Computed values

BaCaAg2Sn2 intermetallic in C2 by BEEF-vdW -> V/N 29 Å³ per atom